Computed values

gaseous SeH(OMe), name: hydrido(methoxo)selenium / ωB97M-V//ωB97X-D3(BJ) / Se 4p AO contribution to the ionized MO (vertical ionization): 88 % / O 2p AO contribution to the ionized MO (vertical ionization): 8 % / root-mean-square orbital radius r_rms of the electron removed by vertical ionization: 1.5 Å